Q: What does LDA (VWN) give for Al$_3$RhCu$_2$ [P4/mmm]?
A: The mean density of states in a window of roughly ±0.2 eV centred on E$_F$ is 0.357 states/eV per atom.